Simulation summary

At the HSE03 level, an antimony atom occupying a tellurium lattice site (site 3 of 3) in Mo2S5Te3V2 (#8) (1 out of 6) shows a density of states within about 0.4 eV of the Fermi level of 0.347 states/eV per atom.
According to WC, the (110) surface of LiMgN (F-43m) (5.3 Å film) has an ionization potential of 3.65 eV.
According to vdW-DF2, a neutral Cu vacancy in Ni3CuAl4 (Im-3m) (32-atom cell, from the pure elements) (remark: doubtful: it includes the strain energy of another functional's geometry) has a defect formation energy of -0.38 eV.
According to r2SCAN meta-GGA, the (010) facet of gallium oxide (GaO) (#71) (7.9 Å thick film) has an ionization potential of 5.59 eV.